optB88-vdW on rev-vdW-DF2 geometries predicts that an ordered monolayer of the phosphonic acid C4H11O3P (R-PO(OH)2 → RPO3H* + ½ H2, R = butyl) on clean NiAl(110) surface (coverage 3.46 molecules nm⁻², 2 per surface cell) (remark: this kind of calculation missed its lab check; such changes were mostly too negative; noisy by about 0.05 eV) has a change in work function on coating of -1.71 eV. PBEsol on HSE06 geometries gives Au incorporated on the Hf sublattice (Au$_{Hf}$) in ZrHfO$_4$ (space group Pc, monoclinic) (polar orthorhombic phase, Hf and Zr in alternate (001) planes, charge 0, spin 1/2, about C1 symmetry, nucleus: Au with 5 O at 2.00 to 2.20 Å, part of the defect, 2.2 Å from the atom with the most spin) (remark: transition-metal guests' couplings missed their lab check; the orbital term is left out, and may be large) an isotropic ¹⁹⁷Au hyperfine coupling a of 68.8 MHz and an axial ¹⁹⁷Au hyperfine coupling b (A∥ = a + 2b) of 15.0 MHz. PBEsol on HSE06 geometries gives Sc incorporated on the Al sublattice (Sc$_{Al}$) in alpha-Al$_2$O$_3$ (space group R$\bar{3}$c, rhombohedral) (charge -1, spin 1/2, about C1 symmetry, nucleus: Al with 6 O at 1.84 to 2.00 Å, 2.84 Å from the atom with the most spin, mean of 2 alike) (remark: the isotropic part lacks core polarization) an isotropic ²⁷Al hyperfine coupling a of 30.9 MHz and an axial ²⁷Al hyperfine coupling b (A∥ = a + 2b) of 0.38 MHz. PBEsol ΔSCF on r2SCAN+rVV10 geometries gives a C atom (bonded to H and 2 C; one of 3 alike) of intact adsorbed MgCp2 on monoclinic HfO$_2$($\bar{1}$11) fluorinated to 18.3 F atoms/nm² (surface concentration Γ = 0.76 nm⁻²) (remark: its lab check passed, but had no case like this; the surface is metastable, as it has a lower form; partly dissociated, with a bond stretched by over 18%; a bond of the surface opens; less sure, as electrons probably drifted into a level that the hole pulls down) a core-level C 1s binding energy (from the vacuum level of the adsorbate-free surface, calibrated to one measured line) of 290.98 eV. HSE06 predicts that interstitial Cr (Cr$_{i}$) in rhombohedral AlLaO$_3$ (space group R$\bar{3}$c, rhombohedral) (lowest-energy state along the hop path) (remark: rough, as the host's stress is far from linear; a rival form or path lies close; not checked against measurements) has a relaxation volume (charge +2, Fermi level at the valence band top) of 18.5 Å³ and a relaxation volume (charge +2, Fermi level at the conduction band bottom) of 15.6 Å³. transition-state theory on rev-vdW-DF2//r2SCAN+rVV10 gives the reaction Ge-H* + InMe3 → Ge-InMe2* + CH4 (ligand exchange on a hydrogen-ended surface) on H-terminated Ge(111) with one H per top-layer Ge atom (surface supercell of 1.25 nm²) (remark: not checked against measurements) a log10 of the rate constant of crossing the barrier in s⁻¹ (from the adsorbed state, 300 °C) of 4.7 and a log10 of the rate constant of crossing the barrier in s⁻¹ (from the adsorbed state, 400 °C) of 5.8. HISS gives interstitial Ta in beta-Si3N4 (space group P63/m) (net spin 3 μB at charge +2 and 2 μB at charge +1) (remark: this method missed its lab check) a transition level above valence band (+2/+1) of 3.79 eV and a transition level below conduction band (+2/+1) of 2.84 eV. HSE06 on r2SCAN geometries gives an O atom (bonded to 4 Zn; to 5 Zn without the defect; 3.06 Å from the defect) at interstitial H (charge -1; as a hydroxyl; nearest metals Zn at 2.5 Å, Zn at 2.6 Å, Zn at 2.7 Å, Zn at 2.8 Å and Zn at 2.9 Å) in amorphous Ga-Zn mixed oxide with a molar Ga-to-Zn ratio of 1:5 (remark: such values missed their lab check; a learned potential made the glass; metals trap two of the electrons, and in HSE06 such forms are almost never as stable as charge +1; includes a lasting rearrangement of the glass) a quadrupole coupling C_Q of ¹⁷O of -2.26 MHz. CCSD(T) with measured sublimation enthalpies predicts that the reaction RhCp(CO)2(g) + 11/12 O3(g) → Rh(s) + 3/4 CpH(g) + 5/4 CO2(g) + 2 CO(g) + 1/4 H2O(g) has a reaction enthalpy at 298 K of -6.74 eV. B3LYP-D4/C-PCM predicts that Si–Si bond cleavage by aqueous NH$_2$O⁻ at the (111)-like SiH-Si corner site of the H-terminated Si10 cage cluster (extra explicit waters: 3, etchant: 1 M, mechanism: associative) (remark: this method missed its lab check) has a Gibbs energy rise at 25 °C (between the two points that set ωB97M-V's barrier) of 87.8 kJ/mol. binary-encounter-Bethe (BEB) theory on G0W0 levels//ωB97X-D3(BJ) gives gaseous InMe3(thf) (name: trimethyl(tetrahydrofuran)indium) (remark: not checked against measurements) an electron energy at the peak of the ionization cross section of 74 eV. ωB97M-V/SMD//B3LYP-D4 gives the aqueous oxidation of the Si-P bond of SiH2(OH)-PH2 (a cluster model of phosphorus-doped silicon) by peracetic acid with HF (3 further explicit waters, etchant at 1 mol/L, its parts already together, multistep oxidation) (remark: this method missed its lab check; in ωB97M-V/SMD it lies below a neighboring minimum, so is no barrier from that side) a Gibbs energy of the first transition state relative to the separated reactants (Si-O forms and H transfer, 25 °C) of 57.1 kJ/mol. r2SCAN on HSE06 geometries gives Mg incorporated on the Ga sublattice neighboring a P-site vacancy (Mg$_{Ga}$–V$_{P}$) in zinc-blende GaP (space group F$\bar{4}$3m, cubic) (charge -1, spin 1/2, about Cs symmetry, nucleus: Ga with 4 P at 2.36 to 2.37 Å, 3.98 Å from the atom with the most spin) (remark: the isotropic part lacks core polarization; in a test radical the isotropic part was over 25% off the all-electron value) an isotropic ⁶⁹Ga hyperfine coupling a of 82.2 MHz and an axial ⁶⁹Ga hyperfine coupling b (A∥ = a + 2b) of 4.01 MHz. HSE06 gives Pd incorporated on the Y sublattice (Pd$_{Y}$) in YAG (Al$_5$Y$_3$O$_{12}$) (using elemental reference phases for the atomic chemical potentials) (remark: a hybrid suits this metal reservoir poorly; not checked against measurements) a formation energy with Fermi level at valence band top (charge -2) of 16.94 eV and a formation energy with Fermi level at valence band top (charge -3) of 22.80 eV. r2SCAN+rVV10//rev-vdW-DF2 predicts that the reaction Pt(PF3)* → Pt* + PF3* on Si-terminated PtSi(011) (axes b < a < c) precovered with 12.7 Pt per nm² (A = 1.58 nm²) (remark: the same calculation in rev-vdW-DF2 missed its lab check on clean surfaces' barriers; the layer has a lower arrangement that the search missed; the barrier may be far too high, as the path may not begin at the reactant's lowest pose; the surface itself rearranges; counts from the reactant's rearranged layer; the top may be too high, as its layer is in a higher form than the reactant's; the layer is metastable; only an estimate, as no saddle converged) has an energy of the transition state less that on the clean surface, both relative to the gas of -1.51 eV. TASK on r2SCAN geometries gives 3C-SiC (F-43m) at a substitutional B doping level of 7.6×10²⁰/cm³ (1.56% of Si sites) (periodic charge-neutral doping, pristine r2SCAN lattice constants, SOC not included) (remark: not checked against measurements) a Fermi level below the valence band edge of 0.104 eV and a Fermi level below the conduction band edge of 2.057 eV.